Simulation summary

[GFN1-xTB (tight binding)] Zr2Ti3VN8 (zirconium titanium vanadium nitride) (space group Cm, #8) (remark: doubtful: it relaxed to a cell whose proportions differ from the given one's by over 8%): ΔH_mix relative to ZrTi2N4 (Cmcm) and ZrV2N4 (Cmcm) = -38.99 meV per atom